Computed values

- ordered In0.75Ga0.25N (Pm), aluminum replacing gallium (Al_Ga), 1 of 4 replaced: PET-OMat-S (machine-learned potential) energy of substitution -1.74 eV
- intermetallic AgAl (Pm), gallium replacing aluminum (Ga_Al) (site 2 of 4), 1 of 16 replaced: MACE-MPA-0 (machine-learned potential) energy of substitution 0.08 eV
- intermetallic MnFe2Al (Immm), lead replacing aluminum (Pb_Al), +0.75% (100) biaxial strain ({110} of the parent cubic lattice), 1 out of 8 replaced: MACE-MPA-0+D3(BJ) (machine-learned potential) energy of substitution 3.06 eV
- Zn2SnSiO6 (R3), In substituting for Zn (3-fold site), 1 in 8: PET-OMat-S (machine-learned potential) energy of substitution 0.84 eV
- CdSiCTe (P3m1), Ga substituting for Si, 1 in 9: DFT (PBEsol) energy of substitution -0.39 eV
- tetragonal perovskite VPbO3, hydrogen replacing oxygen (H_O) (1-fold site), 1 of 18 replaced: DFT (PBEsol) energy of substitution 3.79 eV
- Al2SbAs (P-4m2), Se substituting for As, 1 in 8: vdW-DF-cx (remark: doubtful: it includes the strain energy of another functional's geometry) energy of substitution 0.45 eV
- ZnSnSeTe (P3m1), copper replacing tin (Cu_Sn) (3-fold site), 1 of 8 replaced: PET-OMat-S (machine-learned potential) (remark: doubtful: it includes the strain energy of another functional's geometry) energy of substitution 0.99 eV